Computed values

Within SevenNet-0 (machine-learned potential), VWGe2Si2 (P4/mmm, tetragonal) ((001) plane strained biaxially by -2%) is found to have an energy relative to the unstrained cell of 8.773 meV/atom and a mean in-plane stress, positive in tension of -5.032 GPa.
Within vdW-DF, the magnesium zinc oxide MgZn5O6 (P3m1, trigonal) ((10-10) plane strained biaxially by -0.8%) (remark: doubtful: the differences between the cells may be largely numerical noise or rounding) is found to have a hole mass (harmonic mean over directions) of 0.732 m_e.